At the HSE06, on the structure from r²SCAN level, Ga2GeO4 (Ama2) shows a high-frequency dielectric constant (HSE06) of 3.39. At the HSE06, on the structure from r²SCAN+rVV10 level, Hg2CdZnS4 (I-42m, No. 121) shows a high-frequency dielectric constant (HSE06) of 6.34. According to HSE06, on the structure from r²SCAN, CsNb(PO4)2 (C2/m, No. 12) has a high-frequency dielectric constant (HSE06) of 2.82. According to HSE06, on the structure from r²SCAN+D4, SiS (Pnma) has a high-frequency dielectric constant (HSE06) of 12.72. According to HSE06, on the structure from r²SCAN, Er3O4Cl (Cmcm, No. 63) has a high-frequency dielectric constant (HSE06) of 3.42. According to HSE06, on the structure from r²SCAN+U, double perovskite La2NiTiO6 has a high-frequency dielectric constant (HSE06) of 4.89. According to HSE06, on the structure from r²SCAN, gadolinium orthogallate (Pnma, No. 62) has a high-frequency dielectric constant (HSE06) of 4.17. According to HSE06, on the structure from r²SCAN+U, NaCu(SO4)F (C2/c, No. 15) has a high-frequency dielectric constant (HSE06) of 2.56. At the HSE06, on the structure from r²SCAN level, double perovskite strontium magnesium tungstate (I4/m, No. 87) shows a high-frequency dielectric constant (HSE06) of 3.87. At the HSE06, on the structure from r²SCAN level, HfSi2O6 (C2/c, No. 15) shows a high-frequency dielectric constant (HSE06) of 2.80. According to HSE06, on the structure from r²SCAN+rVV10, orthorhombic bismuth metasilicate (Cmc21, No. 36) has a high-frequency dielectric constant (HSE06) of 4.43. According to HSE06, on the structure from r²SCAN+rVV10, BaB2Se6 (Cmce, No. 64) has a high-frequency dielectric constant (HSE06) of 5.63. At the HSE06, on the structure from r²SCANh level, Sc3GaO6 (R-3, No. 148) shows a high-frequency dielectric constant (HSE06) of 3.88. According to HSE06, on the structure from r²SCAN, MgInGaO4 (P4122) has a high-frequency dielectric constant (HSE06) of 3.58. At the HSE06, on the structure from HSEsol level, ZnAlPSe (R3m, No. 160) shows a high-frequency dielectric constant (HSE06) of 6.61. At the HSE06, on the structure from r²SCAN level, Cd3BeS4 (I-42m, No. 121) shows a high-frequency dielectric constant (HSE06) of 5.18. According to HSE06, on the structure from r²SCAN, TaBO4 (I41/amd) has a high-frequency dielectric constant (HSE06) of 4.48. At the HSE06, on the structure from r²SCAN+U level, Ba2VO4 (P21/c, No. 14) shows a high-frequency dielectric constant (HSE06) of 3.70. According to HSE06, on the structure from r²SCAN+rVV10, PdPS (Pbcn) has a high-frequency dielectric constant (HSE06) of 10.34.